Computed values

With PBEsol, we obtain for a substitutional scandium impurity at the silicon site (ScSi) in 4H-SiC (4H structure, k site of the Si sublattice, defect charge -1) (remark: from a small supercell, whose images affect the defect strongly) an on-site IFC of Sc (softest axis) of 16.8 eV/Å², an on-site IFC of Sc (intermediate axis) of 20.8 eV/Å² and a maximum principal value of the onsite force-constant tensor Φ$_{ii}$ of the scandium atom of 20.8 eV/Å².